| Compound | Symmetry | Functional | Bulk modulus [GPa] |
|---|---|---|---|
| ZnMgSi2O6 | #146 | SevenNet-l3i5 (machine-learned potential) | 186 |
| TiCuO2 | #166 | WC | 170 |